[r2SCAN with HSE06 band edges] ordered Ga0.875Al0.125As (F-43m, #216), Ca_{Al} center, alloy with ordered site occupancies (remark: spin-orbit coupling matters here, and is left out; this method missed its lab check): acceptor ionization energy (0/-1) = 0.18 eV, (0/-1) defect level below the bottom of the conduction band = 1.31 eV
[HSE] α-Al2O3 (R-3c), Si on Al's site next to Y on Al's site, in its lowest form at each charge (remark: not checked against measurements): (+1/-1) defect level above the top of the valence band = 6.68 eV, pressure derivative of the (+1/-1) level position above the valence-band maximum = 43 meV/GPa, shift per unit pressure of the (+1/-1) trap depth measured from the conduction band edge, E_C − E_T = 8 meV/GPa
[r²SCAN] zircon-type ZrSiO4, H_{i} center, overall spin moment 1 μB when the defect charge is 0, 0 μB when it is -1, metastable arrangement when it is 0 (remark: one charge is never the lowest (negative U); this method missed its lab check): acceptor ionization energy (0/-1) = 2.58 eV, (0/-1) defect level below the bottom of the conduction band = 2.65 eV
[DD-RSH-CAM] ferroelectric LiTaO3 (R3c), Rh on Ta's site (remark: less sure for a partly filled d or f shell): (+1/-1) defect level above the top of the valence band = 2.47 eV, (+1/-1) defect level below the bottom of the conduction band = 4.07 eV, (-1/-2) defect level above the top of the valence band = 2.85 eV, (-1/-2) defect level below the bottom of the conduction band = 3.69 eV, (-2/-3) defect level above the top of the valence band = 5.30 eV, (-2/-3) defect level below the bottom of the conduction band = 1.24 eV
[DD-r2SCAN] hexagonal La2O3 (P-3m1), Si on La's site next to Sr on La's site, in its lowest form at each charge (remark: its two charges lie on unlike sites or axes; not checked against measurements): (0/-2) defect level above the top of the valence band = 5.42 eV, pressure derivative of the (0/-2) level position above the valence-band maximum = 33 meV/GPa, shift per unit pressure of the (0/-2) trap depth measured from the conduction band edge, E_C − E_T = -30 meV/GPa
[HSE] wurtzite GaN (P63mc), Sc on Ga's site next to a vacancy of Ga, in its lowest form at each charge (remark: the spin is unsure; not checked against measurements): acceptor ionization energy (0/-1) = 1.33 eV, pressure derivative of the (0/-1) level position above the valence-band maximum = -4 meV/GPa, shift per unit pressure of the (0/-1) trap depth measured from the conduction band edge, E_C − E_T = 42 meV/GPa
[r²SCAN] monoclinic ZrO2 (P21/c), Fe on Zr's site, net spin 6 μB at charge +2 and 5 μB at charge +1 (remark: the spin is unsure; one charge would lose its carrier to a band; the host itself traps this carrier about as well; this method missed its lab check): (+2/+1) defect level above the top of the valence band = -0.16 eV, (+2/+1) defect level below the bottom of the conduction band = 4.32 eV
[DD-r2SCAN] 4H-SiC (P63mc), Al on Si's site next to Cl on C's site, in its lowest form at each charge (remark: not checked against measurements): (+1/0) defect level above the top of the valence band = 2.62 eV, pressure derivative of the (+1/0) level position above the valence-band maximum = 5 meV/GPa, shift per unit pressure of the (+1/0) trap depth measured from the conduction band edge, E_C − E_T = -2 meV/GPa